Compound & Space group & System & Method & Remark & Result \\
\hline
tetragonal Sr6N2Te3 & #139 & - & r2SCAN + SOC & The undoped crystal's own electrons and holes change the coefficient by 10 μV/K or more up to 10¹⁸ per cm³ at 900 K, and the second set's often at heavier doping and lower temperature too. Those values hang on the gap, and on giving electrons and holes the same relaxation time. r2SCAN usually makes a gap too narrow. HSE06 gives these bands a gap of 1.59 eV & undoped Seebeck coefficient at 600 K -304 μV K⁻¹; undoped Seebeck coefficient at 900 K -268 μV K⁻¹ \\
tetragonal Zn4TeSe2S & #121 & - & r²SCAN & - & Δa/a (%) per 1% ΔV/V 0.34; Δc/c (%) per 1% ΔV/V 0.32 \\
tetragonal DyBi2O4Br & #123 & - & r²SCAN & - & average on-site harmonic force constant for dysprosium 188 N/m; average on-site harmonic force constant for bismuth 216 N/m; average on-site harmonic force constant for oxygen 157 N/m; average on-site harmonic force constant for bromine 36 N/m \\
orthorhombic Cs2AgCl3 & #62 & - & r2SCAN+rVV10 & - & specific heat capacity at constant volume c_V (T = 298 K) 0.304 J g⁻¹ K⁻¹ \\
rhombohedral Bi2NiPtO6 & #146 & absolute temperature 600 K & r2SCAN+U & - & median heat-carrier MFP 26 nm; median group velocity v_g of the heat carriers 2.2 km/s; κ-weighted median phonon relaxation time 11 ps \\
SrPdTeO6 & P312 & holes & HSE06 + SOC & - & Seebeck coefficient S at T = 300 K and doping concentration 1e+18 cm⁻³ 633 μV K⁻¹; Seebeck coefficient S at T = 300 K and doping concentration 1e+19 cm⁻³ 436 μV K⁻¹; Seebeck coefficient S at T = 300 K and doping concentration 1e+20 cm⁻³ 246 μV K⁻¹; Seebeck coefficient S at T = 300 K and doping concentration 1e+21 cm⁻³ 106 μV K⁻¹ \\
orthorhombic NaTaO3 & Pnma & - & r²SCAN & without LO-TO splitting & highest phonon wavenumber at q = 0 (without LO–TO splitting) 948 cm^-1 \\
NaAuF4 & I4/mcm & - & r²SCAN & - & one-dimensional r.m.s. amplitude of vibration of sodium atoms at 0 K 0.070 Å; one-dimensional r.m.s. amplitude of vibration of gold atoms at 0 K 0.034 Å; one-dimensional r.m.s. amplitude of vibration of fluorine atoms at 0 K 0.067 Å \\
monoclinic YSnF7 & #4 & - & HSE06 & - & high-frequency dielectric constant ε_∞ 2.09; real part of the refractive index 1.45; refractive index anisotropy (Δn) 0.010; normal-incidence reflectivity from ε_∞ 0.033; α_el 8.55 Å³ per formula unit \\
orthorhombic BaS3 & #18 & p-type carriers & HSE06 + SOC & - & Seebeck coefficient S at T = 600 K and doping concentration 1e+18 cm⁻³ 732 μV K⁻¹; Seebeck coefficient S at T = 600 K and doping concentration 1e+19 cm⁻³ 534 μV K⁻¹; Seebeck coefficient S at T = 600 K and doping concentration 1e+20 cm⁻³ 336 μV K⁻¹; Seebeck coefficient S at T = 600 K and doping concentration 1e+21 cm⁻³ 143 μV K⁻¹ \\
tetragonal AgAlSiSe4 & #82 & - & r2SCAN and r2SCAN+rVV10 & - & static relative permittivity 8.2 \\
monoclinic Cu2HfSe3 & #12 & - & r2SCAN + SOC & The undoped crystal's own electrons and holes change the coefficient by 10 μV/K or more up to 10¹⁸ per cm³ at 600 K and up to 10¹⁹ at 900 K, and the second set's often at heavier doping and lower temperature too. Those values, of which some even have their sign reversed, hang on the gap, and on giving electrons and holes the same relaxation time. r2SCAN usually makes a gap too narrow. HSE06 gives these bands a gap of 1.21 eV & intrinsic σ/τ along the most conductive axis at 600 K 0.017 ×10¹⁸ per Ω m s; intrinsic σ/τ along the most conductive axis at 900 K 0.31 ×10¹⁸ per Ω m s; second-largest principal value of intrinsic σ/τ at 600 K 0.0039 ×10¹⁸ per Ω m s; second-largest principal value of intrinsic σ/τ at 900 K 0.072 ×10¹⁸ per Ω m s; undoped σ/τ along the least conducting axis at 600 K 0.0017 ×10¹⁸ per Ω m s; undoped σ/τ along the least conducting axis at 900 K 0.030 ×10¹⁸ per Ω m s \\
orthorhombic CsDyCdSe3 & #63 & absolute temperature 300 K & r2SCAN+rVV10 & - & median group velocity v_g of the heat carriers in the direction of maximum thermal conductivity 1.2 km/s; median phonon lifetime (heat-carrying modes, κ_max direction) 9.1 ps \\
tetragonal LaCu2Si2 & #139 & - & r²SCAN & - & plasma energy ħω_p 5.0 eV; root-mean-square Fermi velocity 0.76 ×10⁶ m/s; logarithmic average phonon frequency ω_log 19 meV; root-mean-square phonon energy ħω_2 weighted by electron–phonon coupling 26 meV; Eliashberg function moment 2∫ω α²F(ω) dω 190 meV²; energy below which phonons contribute 50% of the EPC constant λ 17 meV \\
cubic PtSnTe & #198 & - & r²SCAN & - & highest infrared-active longitudinal optical mode frequency 187 cm^-1 \\
monoclinic YTiO3 & #9 & - & r2SCAN+U & - & √⟨u_a²⟩ of O at 298 K 0.075 Å; rms vibrational amplitude of O in the b direction at 298 K 0.077 Å; √⟨u_c²⟩ of O at 298 K 0.072 Å \\